* diffusion of W within the plane of the Σ3 (112)/[1-10] symmetric tilt GB of FCC Rh: RPBE (remark: the same calculation in r2SCAN missed its lab check) Ea along [1-10], with any defect formation energy included 2.69 eV, Ea along [11-1], with any defect formation energy included 2.68 eV, activation energy in the easiest direction minus the bulk value -1.22 eV, activation enthalpy of s·δ·Dgb relative to volume diffusion, lowest-energy direction -1.27 eV
* reaction SiH3N(CH3)2* → SiH2N(CH3)2* + H* on Si-terminated IrSi(011) (axes b < a < c) precovered with 3.8 PF3 per nm², A = 1.57 nm²: optB88-vdW//rev-vdW-DF2 (remark: the same calculation in rev-vdW-DF2 missed its lab check on clean surfaces' barriers; the layer rearranges into a higher form than its reference, and a lower one may exist; any barrier to entering the layer is left out) energy of the activated complex relative to the reactant in the gas phase -0.46 eV
* amorphous indium-zinc oxide (2:1 In:Zn), O atom (neighbours In at 2.02 Å (which has 4 O), In at 2.08 Å (5 O), In at 2.32 Å (6 O), In at 2.44 Å (6 O); 2.48 Å from the defect) at an O vacancy (charge +2; the missing O was bonded to 3 In; nearest metals In at 2.3 Å, In at 2.3 Å, In at 2.4 Å, Zn at 3.1 Å and In at 3.6 Å), 1 eV broadening, energies calibrated against the measured ZnO peak: r2SCAN with a full core hole (remark: such values missed their lab check; a learned potential made the glass) O K-edge onset energy (σ = 0.25 Mb) 530.71 eV, O K-edge XAS centroid (528–548 eV) 538.11 eV, E_peak (O K-edge XAS, peak 1 of 2) 534.0 eV, O K-edge absorption peak energy (2nd of 2 peaks) 538.3 eV
* acidic W–N hydrolysis of WO2(OH)-NHWO2OH (oxidized W nitride surface cluster) with H3O⁺(aq), hydrolytic pathway, 1 M etchant, 3 added explicit waters: PBE0-D3(BJ)/SMD//B3LYP-D4 (remark: this method missed its lab check; includes the metal's uptake of water; the metal may hold too few waters; forms with a further bridge, which can be much lower, were left out) Gibbs free energy of association of the separated reactants into the reactant complex at 25 °C -21.0 kJ mol⁻¹, activation free energy ΔG‡ for breaking the W-N bond at 25 °C (referenced to infinitely separated reactants) 16.4 kJ mol⁻¹, ΔG of the product complex vs. separated reactants (25 °C) -71.7 kJ mol⁻¹